Calculated properties

[DFT (r2SCAN)] Ba6Sc2Ti4O17 [P6_3/mmc]: electron effective mass mn* (density of states) = 2.5 m_e, 300 K effective density of conduction-band states NC = 1e+20 per cm³, ΔE to next CB = 0.00 eV, effective mass of a hole (m*h) = 2.9 m_e, hole DOS mass mdh = 3.0 m_e, 300 K effective density of valence-band states NV = 1.3e+20 per cm³
[DFT (r2SCAN)] Gd4Hf3O12 [P-1]: electron effective mass mn* (density of states) = 1.7 m_e, 300 K effective density of conduction-band states NC = 5.4e+19 per cm³, separation between the lowest conduction band and the next one of the same spin = 0.12 eV, effective mass of a hole (m*h) = 14 m_e, hole DOS mass mdh = 9.4 m_e, 300 K effective density of valence-band states NV = 7.3e+20 per cm³
[r2SCAN+rVV10] K6IBr3Cl2 [C2/m]: electron effective mass mn* (density of states) = 0.39 m_e, 300 K effective density of conduction-band states NC = 6.2e+18 per cm³, ΔE to next CB = 1.79 eV, effective mass of a hole (m*h) = 3.5 m_e, hole DOS mass mdh = 3.3 m_e, 300 K effective density of valence-band states NV = 1.5e+20 per cm³
[r2SCAN+U+rVV10] Fe2InI8 [Cm]: electron effective mass mn* (density of states) = 3.5 m_e, 300 K effective density of conduction-band states NC = 1.6e+20 per cm³, separation between the lowest conduction band and the next one of the same spin = 0.07 eV, effective mass of a hole (m*h) = 1.7 m_e, hole DOS mass mdh = 3.2 m_e, 300 K effective density of valence-band states NV = 1.4e+20 per cm³
[r2SCAN+rVV10] RbNbOBr2Cl2 [C2]: electron effective mass mn* (density of states) = 3.4 m_e, 300 K effective density of conduction-band states NC = 1.6e+20 per cm³, ΔE to next CB = 0.63 eV, effective mass of a hole (m*h) = 1.9 m_e, hole DOS mass mdh = 3.7 m_e, 300 K effective density of valence-band states NV = 1.8e+20 per cm³
[DFT (r2SCAN)] NaAg2HCl4 [Fmm2]: electron effective mass mn* (density of states) = 0.35 m_e, 300 K effective density of conduction-band states NC = 5.1e+18 per cm³, ΔE to next CB = 2.07 eV, effective mass of a hole (m*h) = 0.70 m_e, hole DOS mass mdh = 2.0 m_e, 300 K effective density of valence-band states NV = 7e+19 per cm³
[DFT (r2SCAN)] SrSnF6 [R-3]: electron effective mass mn* (density of states) = 0.62 m_e, 300 K effective density of conduction-band states NC = 1.2e+19 per cm³, ΔE to next CB = 4.92 eV, effective mass of a hole (m*h) = 21 m_e, hole DOS mass mdh = 43 m_e, 300 K effective density of valence-band states NV = 7.1e+21 per cm³
[r2SCAN+U] Fr2NaCeBr6 [Fm-3m]: electron effective mass mn* (density of states) = 17 m_e, 300 K effective density of conduction-band states NC = 1.8e+21 per cm³, separation between the lowest conduction band and the next one of the same spin = 0.00 eV, exchange splitting between the conduction band minima of the two spin channels = 0.88 eV, hole DOS mass mdh = 21 m_e, 300 K effective density of valence-band states NV = 2.5e+21 per cm³
[r2SCAN+rVV10] C8H18Cl4Si2 [P-1]: electron effective mass mn* (density of states) = 3.6 m_e, 300 K effective density of conduction-band states NC = 1.7e+20 per cm³, ΔE to next CB = 0.21 eV, effective mass of a hole (m*h) = 2.6 m_e, hole DOS mass mdh = 4.5 m_e, 300 K effective density of valence-band states NV = 2.4e+20 per cm³
[DFT (r2SCAN)] Tl2SrCr2O8 [R-3m]: electron effective mass mn* (density of states) = 12 m_e, 300 K effective density of conduction-band states NC = 1e+21 per cm³, ΔE to next CB = 0.00 eV, effective mass of a hole (m*h) = 1.7 m_e, hole DOS mass mdh = 3.3 m_e, 300 K effective density of valence-band states NV = 1.5e+20 per cm³
[r2SCAN+rVV10] Cs3TbAc2Se6 [C2/m]: electron effective mass mn* (density of states) = 1.1 m_e, 300 K effective density of conduction-band states NC = 3.1e+19 per cm³, ΔE to next CB = 0.36 eV, effective mass of a hole (m*h) = 1.2 m_e, hole DOS mass mdh = 2.2 m_e, 300 K effective density of valence-band states NV = 8.2e+19 per cm³
[DFT (r2SCAN)] tungstic oxide [R-3c]: electron effective mass mn* (density of states) = 1.8 m_e, 300 K effective density of conduction-band states NC = 6e+19 per cm³, ΔE to next CB = 0.00 eV, effective mass of a hole (m*h) = 3.3 m_e, hole DOS mass mdh = 15 m_e, 300 K effective density of valence-band states NV = 1.5e+21 per cm³
[r2SCAN+U] Tl2ZnFeF6 [Immm]: electron effective mass mn* (density of states) = 0.56 m_e, 300 K effective density of conduction-band states NC = 1e+19 per cm³, separation between the lowest conduction band and the next one of the same spin = 0.20 eV, hole DOS mass mdh = 22 m_e, 300 K effective density of valence-band states NV = 2.6e+21 per cm³, spacing between the uppermost valence band and the next one of like spin = 1.42 eV
[r2SCAN+rVV10] Am4OBr6 [P63mc]: electron effective mass mn* (density of states) = 0.17 m_e, 300 K effective density of conduction-band states NC = 1.8e+18 per cm³, separation between the lowest conduction band and the next one of the same spin = 0.57 eV, exchange splitting between the conduction band minima of the two spin channels = 0.62 eV, effective mass of a hole (m*h) = 19 m_e, hole DOS mass mdh = 6.6 m_e
[DFT (r2SCAN)] Ba3Er2O5F2 [I4/mmm]: electron effective mass mn* (density of states) = 0.54 m_e, 300 K effective density of conduction-band states NC = 9.8e+18 per cm³, ΔE to next CB = 0.10 eV, effective mass of a hole (m*h) = 1.3 m_e, hole DOS mass mdh = 4.5 m_e, 300 K effective density of valence-band states NV = 2.4e+20 per cm³
[DFT (r2SCAN)] potassium orthogermanate [P-1]: electron effective mass mn* (density of states) = 0.46 m_e, 300 K effective density of conduction-band states NC = 7.9e+18 per cm³, ΔE to next CB = 1.58 eV, effective mass of a hole (m*h) = 10 m_e, hole DOS mass mdh = 8.0 m_e, 300 K effective density of valence-band states NV = 5.7e+20 per cm³
[r2SCAN+U+rVV10] C3H9Cl3MnN2O2 [Pca2_1]: electron effective mass mn* (density of states) = 8.9 m_e, 300 K effective density of conduction-band states NC = 6.7e+20 per cm³, separation between the lowest conduction band and the next one of the same spin = 0.00 eV, hole DOS mass mdh = 16 m_e, 300 K effective density of valence-band states NV = 1.6e+21 per cm³, spacing between the uppermost valence band and the next one of like spin = 0.00 eV
[DFT (r2SCAN)] lanthanum orthoantimonate [I4_1/a]: electron effective mass mn* (density of states) = 0.50 m_e, 300 K effective density of conduction-band states NC = 8.8e+18 per cm³, ΔE to next CB = 1.57 eV, effective mass of a hole (m*h) = 8.0 m_e, hole DOS mass mdh = 17 m_e, 300 K effective density of valence-band states NV = 1.8e+21 per cm³
[r2SCAN+rVV10] Al2TeS2 [I4_1md]: electron effective mass mn* (density of states) = 0.52 m_e, 300 K effective density of conduction-band states NC = 9.4e+18 per cm³, ΔE to next CB = 0.24 eV, effective mass of a hole (m*h) = 2.4 m_e, hole DOS mass mdh = 8.6 m_e, 300 K effective density of valence-band states NV = 6.3e+20 per cm³
[DFT (r2SCAN)] Na2Li2TiS4 [I-42m]: electron effective mass mn* (density of states) = 4.1 m_e, 300 K effective density of conduction-band states NC = 2.1e+20 per cm³, ΔE to next CB = 0.01 eV, effective mass of a hole (m*h) = 3.2 m_e, hole DOS mass mdh = 10 m_e, 300 K effective density of valence-band states NV = 8.1e+20 per cm³
[r2SCAN+U] TaVO4 [C2/m]: electron effective mass mn* (density of states) = 7.2 m_e, 300 K effective density of conduction-band states NC = 4.9e+20 per cm³, separation between the lowest conduction band and the next one of the same spin = 0.00 eV, effective mass of a hole (m*h) = 17 m_e, hole DOS mass mdh = 14 m_e, 300 K effective density of valence-band states NV = 1.3e+21 per cm³
[DFT (r2SCAN)] Cs3Bi2F9 [P321]: electron effective mass mn* (density of states) = 6.8 m_e, 300 K effective density of conduction-band states NC = 4.5e+20 per cm³, ΔE to next CB = 0.01 eV, effective mass of a hole (m*h) = 1.5 m_e, hole DOS mass mdh = 1.7 m_e, 300 K effective density of valence-band states NV = 5.6e+19 per cm³
[r2SCAN+U] Mn2Pd3O8 [C2/m]: electron effective mass mn* (density of states) = 3.9 m_e, 300 K effective density of conduction-band states NC = 1.9e+20 per cm³, separation between the lowest conduction band and the next one of the same spin = 0.05 eV, effective mass of a hole (m*h) = 4.8 m_e, hole DOS mass mdh = 7.2 m_e, 300 K effective density of valence-band states NV = 4.8e+20 per cm³
[r2SCAN+U+rVV10] PbInVCl6 [P312]: electron effective mass mn* (density of states) = 5.5 m_e, 300 K effective density of conduction-band states NC = 3.3e+20 per cm³, separation between the lowest conduction band and the next one of the same spin = 1.20 eV, exchange splitting between the conduction band minima of the two spin channels = 1.28 eV, effective mass of a hole (m*h) = 1.8 m_e, hole DOS mass mdh = 2.9 m_e